Simulation summary

ML PtSe₂/ML Ga₂S₃ vdW heterostructure (Ga₂S₃ in the polar α-In₂Se₃ phase), 1×1 overlayer on a 1×1 polar substrate strained to fit, tetrahedral side up, substrate P↑ (toward PtSe₂) | HSE06 on r2SCAN+rVV10 geometries (remark: not checked against measurements) | calculated E_gap 2.0 eV
wurtzite ZnO, missing zinc atom adjacent to zinc-site lithium, charge -2, spin 1/2, about C1 symmetry, nucleus: Zn with 4 O at 1.95 to 1.97 Å, 1.97 Å from the atom with the most spin | PBEsol on HSE06 geometries | ⁶⁷Zn quadrupolar coupling constant CQ 11.3 MHz | Voronoi atomic spin population ρ 0.014 electrons
*SiBrI₂ → *SiI₂ + *Br on C54-TiSi₂(111) (Si-terminated) | r2SCAN+rVV10//rev-vdW-DF2 (remark: the same calculation in rev-vdW-DF2 missed its lab check) | activation energy from the adsorbed reactant 0.17 eV
Cl-for-Si substitution at the (211) twin boundary in C11b MoSi₂, one impurity atom per 0.85 nm² | GGA-PBEsol (remark: not checked against measurements) | solute-induced change in the work of separation per solute atom in the Rice-Wang model, lowest-energy site on either fracture surface (negative = embrittling) -3.28 eV
NbAs (niobium arsenide) (I4₁md, #109), free-standing (112) nanofilm (thickness 0.68 nm), [11̄0] transport at 300 K, 6 atomic planes, top and bottom surfaces differ, upper one terminated by Nb | RPBE on rescaled r2SCAN geometries (remark: not checked against measurements; functionals differ widely on its moments; very sensitive to the Fermi level) | Sharvin conductance per unit width with EF shifted by -0.2 eV 1.85 G₀/nm | Sharvin conductance per unit width with EF shifted by -0.1 eV 1.50 G₀/nm | Sharvin conductance per unit width with EF shifted by +0.1 eV 1.71 G₀/nm | Sharvin conductance per unit width with EF shifted by +0.2 eV 2.56 G₀/nm
Ni₆Si₂B (P6̄2m, #189), cell and coordinates from the r²SCAN meta-GGA | LAK | average Fermi velocity 4.10 ×10⁵ m/s
gas-phase reaction BHI2 → BI2 + H | PBE0-D3(BJ) | B-H bond distance to the departing ligand in the reactant complex 1.185 angstrom | sum of Wiberg-Mayer bond orders to the leaving ligand 0.96 | compliance-based force constant of the bond that breaks 395 N/m | Σq_Bader over the atoms of the leaving ligand, reactant state -0.60 e | ΔE_elec for dissociation into unrelaxed fragments 428 kJ/mol
bare Co(0001), ordered monolayer of the phosphonic acid C12H27O3P (R-PO(OH)2 → RPO3H* + ½ H2, R = dodecyl), 4.76 molecules per nm², 1 per cell | optB88-vdW on rev-vdW-DF2 geometries (remark: not checked against measurements; noisy by about 0.05 eV) | substrate workfunction (WF) before SAM deposition 5.24 eV
interstitial O in amorphous Ga-Zn oxide (Ga:Zn = 1:5), at a site where it rests at charge 0 as a peroxide ion, with O bonded to Zn at 1.94 Å, Zn at 2.00 Å, and O bonded to Zn at 1.96 Å, Zn at 1.97 Å, Fermi level at the conduction band minimum, against ½O2 | DD-PBE0 (remark: a learned potential made the glass; not checked against measurements, and a related check on crystals missed; a single hole may be bound too weakly; one site in one model) | E_f (q = -1) -0.56 eV
bismuth-doped SiGe (F-43m) with a dopant concentration of 8.7×10²⁰ atoms/cm³ (3.7% of the germanium replaced), ordered alloy, neutral dopants in a periodic supercell, undoped r2SCAN lattice parameters, without SOC | HSE06 on r2SCAN geometries (remark: not checked against measurements) | Fermi level position above the CBM (pristine host, same electron density, compensating jellium) 0.269 eV
amorphous InGaZnO4 (cooled at 3 K/ps), Ga atom (bonded to 4 O at 1.83 to 1.86 Å), defect-free, quenched sample 5 | r²SCAN (remark: such values missed their lab check; a learned potential made the glass; the sign means little, as η is near 1) | gallium-71 quadrupolar coupling C_Q -10.3 MHz | quadrupole asymmetry parameter η 0.98
the aqueous cleavage of the Zr-O bond of Zr(OH)2F-OZr(OH)3 (a cluster model of ZrO2) by F⁻, 3 further explicit waters, etchant at 1 mol/L, an alternative to the lowest path found, a path on which the metal first binds the new group | ωB97M-V/SMD//B3LYP-D4 (remark: this method missed its lab check; the metal has fewer neighbors than in many solids, so may react far more easily than its film; the metal may hold too few waters; ωB97M-V's barriers on metals are below measured ones; forms with a further bridge, which can be much lower, were left out) | Gibbs free energy of activation ΔG‡ at 25 °C for the greatest climb from the reactants or any previously reached minimum 56.5 kJ/mol
bare RuAl(110), surface Al atom (bonded to 6 Ru and 4 Al, and to B of the adsorbate; level with the adsorbate-free surface's top heavy atom) beside intact adsorbed BH3, coverage 1.00 per nm² | r2SCAN+rVV10 (remark: partly dissociated, with a bond stretched by over 18%) | smallest bond length d(Al–Ru) 2.55 angstrom | max. Al-Ru bond distance 2.60 angstrom | shortest Al–Al bond length 2.92 angstrom | longest Al–Al bond length 2.98 angstrom | Al–B(ads) bond length 2.42 angstrom
C segregant at the O-terminated Ir(111)/SiO₂(0001) coincidence interface (SiO₂ as α-quartz), lowest-energy site, one solute atom per 0.83 nm², 13:4 surface unit cell match, twist angle 13.9°, SiO₂ strain -0.4% and -0.4% | r²SCAN (remark: an idealized interface, with no sites tried inside the SiO2; the partner has distorted; a lower, rearranged form isn't counted) | distance from the C solute to the nearest O atom 1.26 angstrom | Bader charge of the C solute 0.58 e | Voronoi volume of the C solute 12.4 Å3
the gas-phase dissociative electron attachment e⁻ + Y(OH)2 → Y(OH) + OH⁻ | ωB97M-V//ωB97X-D3(BJ) (remark: not checked against measurements) | 0 K thermochemical threshold energy 3.14 eV
alpha-quartz SiO₂ (P3₂21, #154), iridium at an interstitial site, charge +1, spin 1, about C2 symmetry, nucleus: Ir with 2 O at 2.08 Å, part of the defect and with the most spin | DD-PBE0 on HSE06 geometries (remark: transition-metal guests' couplings missed their lab check; the orbital term is left out, and may be large; the isotropic part lacks core polarization) | axial ¹⁹³Ir hyperfine coupling b (A∥ = a + 2b) 4.30 MHz